[LDA] Co4Ag2AlSn (space group P4/mmm, no. 123), superlattice, 1/1 stacking (remark: doubtful): isotropic aggregate VS = 2.190 km/s, Debye characteristic temperature from elastic data = 315.1 K
[PBEsol] InCrFBr2 (space group P4/mmm, no. 123): isotropic aggregate VS = 2.053 km/s, Debye characteristic temperature from elastic data = 242.4 K